Computed values

1. SrAu4As2 (P4_2/mnm): r2SCAN meta-GGA interband imaginary permittivity ε″ at 3 eV 14, interband imaginary permittivity ε″ at 5 eV 6.1
2. MnSnSbO6 (C2/c): r²SCAN+U Curie–Weiss θ 57 K
3. ScZrN2 (R-3m): r2SCAN meta-GGA EFG V_zz (Sc) 0.22 ×10²¹ V/m², (V_xx − V_yy)/V_zz at the Sc site 0.00, absolute value of the nuclear quadrupole coupling constant of scandium 1.19 MHz, highest Sc NQR frequency 0.255 MHz, EFG V_zz (Zr) -0.54 ×10²¹ V/m², (V_xx − V_yy)/V_zz at the Zr site 0.00
4. B2 YAl: r2SCAN meta-GGA average interband contribution to Im(ε) in the 800–2500 nm range 19
5. BaHgSe2 (Pmc21): r²SCAN+rVV10 average volume of barium atoms by Bader partitioning 27.8 Å³, average volume of mercury atoms by Bader partitioning 27.7 Å³, average volume of selenium atoms by Bader partitioning 34.3 Å³
6. Sc4CuC2Bi (P-6m2): r2SCAN meta-GGA total spin magnetic moment with spin-orbit coupling 0.74 μB per formula unit
7. Hf6CuBi2 (P-62m): r2SCAN meta-GGA product of resistivity and electron mean free path along the least favourable axis 57.2 ×10⁻¹⁶ Ω m²
8. Ca2NiCuGa (Imm2): r2SCAN meta-GGA real part of the relative permittivity at 633 nm -4.4, optical dielectric constant (imaginary part, 633 nm) 13